Simulation summary

Crystal & Symmetry & Functional & Result \\
\hline
In$_{2}$Sb$_{2}$Te$_{3}$SSe$_{2}$ & Pm & r²SCAN+D3(BJ) & cell volume per atom 32 Å3/atom \\
BiSb3O2Se4 & Cm & DFT-r2SCAN & reciprocal of the direction-averaged inverse hole effective mass 0.516 m_0; max. Γ phonon freq. (computed cell) 496.1 1/cm \\